DFT results

Task: estimate the rev-vdW-DF2 result for the surface reaction Ta(NH)F2* → TaF2* + NH* on the N termination of ε-phase TaN(10-11) (remark: the saddle has no imaginary mode on a rigid slab).
Answer: length of the breaking Ta-N bond in the transition state 3.10 Å, net Bader charge of the adsorbate at the transition state -0.61 e and zero-point energy correction to the forward activation energy -0.01 eV